[Ge(C2H3NO2)(OH)3]⁻ anion in water, trigonal bipyramidal, singlet, ligand bound by 1 O on N and 1 carbonyl O; ligand, in any protonation state: acetohydroxamate / ωB97M-V/SMD//B3LYP-D4 with no outer waters / Wiberg bond order from Ge to the ligand's O on N: 0.65 / Wiberg bond order from Ge to the ligand's carbonyl O: 0.47 / lowest Wiberg bond order from Ge to hydroxide: 0.64 / highest Wiberg bond order from Ge to hydroxide: 0.70
amorphous In-Ga-Zn oxide (In:Ga:Zn = 2:3:1), O atom (neighbours Ga at 1.84 Å (which has 4 O), In at 2.02 Å (4 O), In at 2.08 Å (5 O); 2.44 Å from the defect) at an O vacancy holding one H (charge +1; as H on metal; the missing O was bonded to 3 In and 1 Ga; nearest metals In at 2.3 Å, In at 2.4 Å, Ga at 2.4 Å, In at 2.5 Å and Ga at 2.8 Å) / r2SCAN meta-GGA (remark: not checked against measurements; a learned potential made the glass; without the cell's charged background, about 0.2 eV higher per unit of positive charge; with the core hole its sign may differ) / initial-state O 1s binding-energy shift (relative to its element's mean in the defect-free film): 0.49 eV / initial-state O 1s binding-energy shift (relative to the same atom without the defect): 0.63 eV
distorted form of the adsorbate-free c-TaN(100) surface, Ta atom (bonded to 5 N, and to N of the surface) of intact adsorbed Ta(NMe2)5, surface coverage 0.65 nm⁻² / r2SCAN ΔSCF on r2SCAN+rVV10 geometries (remark: not checked against measurements; the thin slab distorts; the surface is metastable, as it has a lower form; partly dissociated, with a bond stretched by over 18%; the slab is probably too thin, so it may be 0.4 eV off; less sure for a transition metal in a compound) / core-level Ta 4f7/2 binding-energy shift (relative to Ta bonded to 5 N in gaseous Ta(NMe2)5, after adding the adsorbate-free surface's work function): -1.53 eV / initial-state part of the Ta 4f7/2 shift (relative to Ta bonded to 5 N in gaseous Ta(NMe2)5, after adding the adsorbate-free surface's work function): 1.20 eV / final-state (screening) part of the Ta 4f7/2 shift (relative to Ta bonded to 5 N in gaseous Ta(NMe2)5, after adding the adsorbate-free surface's work function): -2.73 eV
SnGeSSe in SnS-type monolayer form, Ge and S up, Sn and Se down, paraelectric reference structure, lattice constants of the ferroelectric phase / r2SCAN meta-GGA (remark: not checked against measurements) / energy relative to the polar form: 758.50 meV per 4-atom cell
Al(N(CH3)2)3 adsorbed on Al-terminated θ-CuAl2(001) precovered with 8.2 Cl per nm², slab area 1.83 × 10⁻¹⁴ cm² per cell / rev-vdW-DF2 (remark: the surface itself rearranges) / longest Al-N bond length within the adsorbate: 1.82 Å / C-N bond length within the adsorbate: 1.45 Å
4H-silicon carbide, F_C–Al_Si complex, 4H phase, S = 1/2 center at the Si h site and C k site, net charge +1 e, local symmetry close to Cs / r2SCAN on HSE06 geometries (remark: this charge is never the stable one) / net spin on all the Al atoms: 0.02 electrons / net spin on all the C atoms: 0.19 electrons / net spin on all the F atoms: 0.12 electrons / net spin on all the Si atoms: 0.67 electrons
bare TiN(100), N atom (in C2H6N; bonded to 2 C, and to Ti of the surface) of the adsorbed product of the step Hf(NMe2)3* → Hf(NMe2)2* + NMe2* (earlier: Hf(NMe2)4 dissociates at its bond to NMe2), coverage 0.86 per nm² / r2SCAN ΔSCF on r2SCAN+rVV10 geometries (remark: not checked against measurements; the program warned about the relaxation's electronic state; the product may have lower forms) / core-level N 1s binding-energy shift (relative to N bonded to 2 C and Hf in gaseous Hf(NMe2)4, after adding the adsorbate-free surface's work function): -2.43 eV / initial-state part of the N 1s shift (relative to N bonded to 2 C and Hf in gaseous Hf(NMe2)4, after adding the adsorbate-free surface's work function): -0.23 eV / final-state (screening) part of the N 1s shift (relative to N bonded to 2 C and Hf in gaseous Hf(NMe2)4, after adding the adsorbate-free surface's work function): -2.20 eV
the reactant complex of the gas-phase protolysis WOCl4 + CH3C(O)OH → WO(CH3C(O)O)Cl3 + HCl, singlet / PBE0-D3(BJ)//ωB97X-D3(BJ) (remark: not checked against measurements) / enthalpy at 298 K relative to the separated reactants: -75.1 kJ/mol
amorphous In-Ga-Zn oxide (In:Ga:Zn = 3:2:1), O atom (bonded to 2 In and 1 Ga; 3.39 Å from the defect) at an O vacancy (charge 0; the missing O was bonded to 1 In and 2 Ga; nearest metals Ga at 1.5 Å, In at 1.9 Å, Ga at 2.2 Å, Ga at 3.4 Å and Ga at 3.5 Å) / HSE06 on r2SCAN geometries (remark: such values missed their lab check; a learned potential made the glass) / quadrupole coupling C_Q of ¹⁷O: 6.24 MHz
(Sc, F) co-substituted perovskite BaTiO3 (1 Sc on Ti sites and 1 F on O sites per 8 formula units), zero-stress geometry with Cm symmetry, lowest-energy atomic arrangement found, axes chosen so that a_pc ≤ b_pc ≤ c_pc / DFT (PBEsol) (remark: the same calculation in r2SCAN+rVV10 missed its lab check; the cell is polar, so this may be a frozen ferroelectric's response) / soft-mode frequency along a: 156 cm-1 / soft-mode frequency along b: 156 cm-1 / soft-mode frequency along c: 151 cm-1 / soft-mode share of the ionic permittivity along a: 0.18 / soft-mode share of the ionic permittivity along b: 0.18 / soft-mode share of the ionic permittivity along c: 0.40
a 5-layer stack of H-MoTe2 in AbA BcB CaC AbA CaC stacking, sites lettered from the bottom, anions in capitals / r2SCAN+rVV10 (remark: not checked against measurements) / mean electrostatic potential at layer 5's atoms minus layer 4's (from the bottom): 41.9 mV / electron transfer upward from layer 4 to layer 5: -1.44 ×10¹² cm⁻²
amorphous Ga-Zn oxide (Ga:Zn = 1:2), Ga atom (neighbours O at 1.80, 1.84 and 1.85 Å; H at 1.68 Å; nearest metal Zn at 2.93 Å; 1.68 Å from the defect) at an O vacancy holding one H (charge +1; as H on metal; the missing O was bonded to 1 Ga and 2 Zn; nearest metals Ga at 1.8 Å, Zn at 1.9 Å, Zn at 2.6 Å, Zn at 3.4 Å and Ga at 3.4 Å) / HSE06 on r2SCAN geometries (remark: such values missed their lab check; a learned potential made the glass) / quadrupole coupling C_Q of ⁷¹Ga: -10.5 MHz / field-gradient asymmetry η: 0.66
protolysis NiCl2 + (CH3)3CNH2 → Ni((CH3)3CNH)Cl + HCl (gas phase) / collision-limit rate theory on PBE0-D3(BJ)//ωB97X-D3(BJ) (remark: the same calculation in ωB97M-V missed its lab check on rates; no saddle was found, and the real rate may be far lower; the pair may be trapped as a complex) / log10 of an upper bound on the rate constant in cm³ molecule⁻¹ s⁻¹ (100 °C, high-pressure limit): -17.5 / log10 of an upper bound on the rate constant in cm³ molecule⁻¹ s⁻¹ (200 °C, high-pressure limit): -15.8 / log10 of an upper bound on the rate constant in cm³ molecule⁻¹ s⁻¹ (300 °C, high-pressure limit): -14.7 / log10 of an upper bound on the rate constant in cm³ molecule⁻¹ s⁻¹ (400 °C, high-pressure limit): -13.9
tetragonal strontium titanate (space group I4/mcm), point defect Tc_Ti, charge -1, spin 1, about C2h symmetry, nucleus: O with 1 Ti at 1.93 Å, 1 Tc at 1.98 Å and 2 Sr at 2.68 to 2.69 Å, 1.98 Å from the atom with the most spin, mean of 2 alike / HSE06 hybrid DFT (remark: some of the distortion may be the host's own) / principal ¹⁷O hyperfine value (smallest in size): -2.23 MHz / principal ¹⁷O hyperfine value (middle in size): -3.23 MHz / principal ¹⁷O hyperfine value (largest in size): 7.10 MHz / core-polarization part of the isotropic ¹⁷O hyperfine coupling: 4.34 MHz
gaseous TiCl2(NEtMe), name: dichloro(ethylmethylamido)titanium / G0W0@ωB97X-D3(BJ)//ωB97X-D3(BJ) (remark: not checked against measurements) / binding energy of occupied level 13 (counted from the highest, with levels of like energy grouped): 15.4 eV / binding energy of occupied level 14 (counted from the highest, with levels of like energy grouped): 16.3 eV / binding energy of occupied level 15 (counted from the highest, with levels of like energy grouped): 16.7 eV / binding energy of occupied level 16 (counted from the highest, with levels of like energy grouped): 19.8 eV / binding energy of occupied level 17 (counted from the highest, with levels of like energy grouped): 22.3 eV / binding energy of occupied level 18 (counted from the highest, with levels of like energy grouped): 24.0 eV
GaN (gallium nitride) (space group P63mc), substitutional Cu on the Ga site at a perfect basal ⟨a⟩ screw dislocation, Burgers vector 1/3⟨11-20⟩, line along ⟨11-20⟩, core structure: shuffle set, in the middle of a six-membered ring, one defect per 12.7 Å of line / r2SCAN meta-GGA / distance from Cu to its nearest atom (at the core, charge -1): 2.01 Å / Löwdin charge of Cu (at the core, charge -1): 1.16 e / Hirshfeld moment of Cu (at the core, charge -1): 0.52 μB / distance of its best site from the core's centre (charge -1): 1.3 Å / excess Voronoi volume of its best site in the clean core (charge -1): 2.1 %